Calculated properties

[revTPSS] SnGeO4 (space group I41/a) (remark: doubtful): hole conductivity effective mass (directional harmonic mean) = 5.991 m₀
[PBE+U] trigonal CrRbSe₂O₈ (space group P3̄m1): cell length a = 5.442 Å, length of lattice vector c = 8.348 Å